Simulation summary

* GeS$_{2}$ with an amorphous structure, one N2 molecule, at one cell's lowest site, centred 3.32 Å from the nearest atom of the undisturbed glass, closest contact N to S 3.13 Å: r2SCAN+rVV10 (remark: not checked against measurements; a learned potential made the glass) gas insertion energy E$_{ins}$ (w.r.t. the free gas, negative for binding) -0.21 eV, E$_{sol}$(with ZPE) − E$_{sol}$(without ZPE) 0.03 eV
* Ar at the [1$\bar{2}$10](10$\bar{1}$2) STGB in hcp Ru (tilt axis [1$\bar{2}$10], boundary plane (10$\bar{1}$2)), one solute atom per 0.69 nm²: DFT-PBEsol (remark: the same calculation in r2SCAN missed its lab check) ΔE$_{seg}$ for the most stable segregation site, bulk Ru substitutional reference (negative = attractive) -1.41 eV
* α-quartz germanium dioxide in P3$_{1}$21, trigonal, N substituting for O paired with a H interstitial (N$_{O}$–H$_{i}$), charge +1, C1 symmetry, local vibrational mode: the 3rd highest of 3, an asymmetric Ge-N-Ge stretch, in a phonon gap: RPBE at r2SCAN's lattice (remark: its lab check passed, but had no case like this) harmonic vibrational frequency 659 cm-1
* m-phase HfO$_{2}$(001) on an amorphous SiO$_{2}$ layer, Si atom (bonded to 4 O at 1.60 to 1.64 Å; 7.7 Å from the defect's centre; 4.8 Å into the amorphous SiO2 from the other interface) at interstitial H (charge +1; 1.3 Å into the amorphous SiO2 from the interface) in a stack: PBEsol ΔSCF on HSE06 geometries (remark: atoms' shifts narrowly missed their lab check; one small model of the interface; the frozen core made Si's shifts 12% too large in test molecules) silicon 2p binding energy minus its average over the interior of the amorphous SiO$_{2}$ lacking the defect -0.09 eV, initial-state component of the Si 2p binding-energy shift, referenced to the average peak position inside the pristine a-SiO$_{2}$ -0.04 eV, final-state contribution to the Si 2p core-level shift relative to the mean line inside defect-free amorphous SiO$_{2}$ -0.05 eV
* homogeneous gas reaction WOCl$_{4}$ + HF → W(OH)Cl$_{4}$F (addition route): ωB97X-D3(BJ) distance in the product between the formerly bonded H and F atoms 4.42 Å, H–F Mayer bond order in the product (broken bond) 0.00, W-F distance in the product (new bond) 1.85 Å, MBO of the newly formed W–F bond in the product 1.07, H-O distance in the product (new bond) 0.96 Å, MBO of the newly formed H–O bond in the product 0.91
* Al diffusion along the Σ13 (431)[-111] symmetric tilt grain boundary in fcc Cu: DFT-PBEsol (remark: the same calculation in r2SCAN missed its lab check; may depend on the cell's width) activation energy in the easiest direction minus the bulk value -0.45 eV, Q$_{gb}$,min − Q$_{bulk}$ + E$_{seg}$ -0.69 eV
* the reaction H2O2* → 2 OH* on Ir(111) precovered with 1.9 (Cp) per nm², 1.61 nm² cell: RPBE//rev-vdW-DF2 (remark: the layer has a lower arrangement that the search missed; the reactant is unbound in this method, so this means little; the top lies below the separated reactants or products) activation energy from the adsorbed reactant -0.07 eV
* LiF(100), ligand transfer F* + NbCl5 → Cl* + NbFCl4, which hands Cl to a top Li atom (originally bonded to 5 F), 1.18 nm² cell: transition-state theory on r2SCAN+rVV10 (remark: this method missed its lab check on barriers; a higher saddle may lie on the way; a lower path may exist; the products lie above the transition state) common logarithm of the reaction frequency per free site in s⁻¹ at 250 °C, gas supplied at 1 Torr 3.9, common logarithm of the reaction frequency per free site in s⁻¹ at 350 °C, gas supplied at 1 Torr 3.4, log10 k$_{ads}$→TS (s⁻¹) at 150 °C, adsorbed state as reactant 2.8, log10 k$_{ads}$→TS (s⁻¹) at 250 °C, adsorbed state as reactant 4.7, log10 k$_{ads}$→TS (s⁻¹) at 350 °C, adsorbed state as reactant 6.0
* aqueous cleavage of the Ge-Si bond of Ge(OH)2-Si on an edge of a ten-atom cage cut from silicon and capped with H, as on a (100) face, with Si elsewhere (a cluster model of SiGe) by OH⁻, 3 further explicit waters, etchant at 1 mol/L, associative path: LC-ωPBE-D3(BJ)/SMD//B3LYP-D4 (remark: this method missed its lab check; ωB97M-V's barriers for Ge and SiGe are far above those from measured etch rates) maximum Gibbs energy rise from the reactants or any minimum to a later transition state at 25 °C 83.1 kJ/mol, decadic logarithm of the Eyring–Polanyi rate per bond in s⁻¹ at 25 °C with etchant at 1 mol dm⁻³ -1.8
* amorphous Ga-Zn oxide (Ga:Zn = 1:5), O atom (bonded to 1 Ga and 3 Zn; 2.82 Å from the defect) at an O vacancy (charge 0; the missing O was bonded to 4 Zn; nearest metals Zn at 1.6 Å, Zn at 1.7 Å, Zn at 1.7 Å, Zn at 2.0 Å and Zn at 3.1 Å): DFT-r2SCAN (remark: such values missed their lab check; a learned potential made the glass; the sign means little, as η is near 1) ¹⁷O C_Q 4.60 MHz, η (EFG) 0.93
* VSi2 in P6222, free-standing 1.17 nm diameter [2-1-10] nanowire, 39 atoms per repeat, as V13Si26: DFT-r2SCAN (remark: partly reconstructed from the ideal cut; magnetic here, unlike the bulk, perhaps spuriously) average bond length change upon relaxation from the ideal cut -0.2 %, maximum internuclear distance across the wire 11.1 Å
* BN in F-43m, Be on B's site next to Si on B's site, charge 0: DFT-r2SCAN B Bader charge averaged over 2 atoms located 3.4 Å from the center of the defect 2.20 e, B Bader charge (one atom, 3.5 Å from the defect center) 2.20 e, B Bader charge (one atom, 3.8 Å from the defect center) 2.20 e
* amorphous InGaZnO4 (cooled at 3 K/ps), Ga atom (neighbours O at 1.77, 1.78 and 1.78 Å; nearest metal Ga at 3.05 Å; 2.4 Å from the defect) at an O vacancy (charge +2; the missing O was bonded to 1 In, 1 Ga and 1 Zn; nearest metals In at 2.1 Å, Ga at 2.4 Å, Zn at 2.7 Å, Ga at 3.6 Å and Ga at 3.7 Å): DFT-r2SCAN (remark: such values missed their lab check; a learned potential made the glass; includes a lasting rearrangement of the glass) ⁷¹Ga quadrupolar coupling constant C_Q 60.4 MHz, η (EFG) 0.14
* cubic scandium trialuminide (Al$_{3}$Sc) in Pm$\bar{3}$m, cubic, vacancy-mediated migration of K, on Al's site, paired with a vacancy of Al: DFT-r2SCAN (remark: not checked against measurements) vacancy–solute binding energy, positive for attraction 1.01 eV
* the gas-phase silylation SiH2I2 + SiH2Cl2 → SiHCl2SiHI2 + H2: r2SCAN-D4//ωB97X-D3(BJ) (remark: not checked against measurements) enthalpy change from reactants to products at 298 K 0.3 kJ/mol
* Si/Si$_{0.75}$Ge$_{0.25}$(001) pseudomorphic heterostructure, Si atom (bonded to 3 Si at 2.36 Å and 1 Ge at 2.40 Å; 4.1 Å from the defect's centre; 7.6 Å into the Si0.75Ge0.25 from the interface) at interstitial H (charge +1; 8.2 Å into the Si0.75Ge0.25 from the interface) in a stack: PBEsol ΔSCF on HSE06 geometries (remark: atoms' shifts narrowly missed their lab check; one small model of the interface; the frozen core made Si's shifts 12% too large in test molecules) shift in the silicon 2p core-electron binding energy from its mean inside the pristine Si$_{0.75}$Ge$_{0.25}$ 0.24 eV, initial-state Si 2p CLS vs. the mean line of the defect-free Si$_{0.75}$Ge$_{0.25}$ interior 0.25 eV, screening contribution to the Si 2p core-level shift, referenced to the average inside the Si$_{0.75}$Ge$_{0.25}$ without the defect -0.01 eV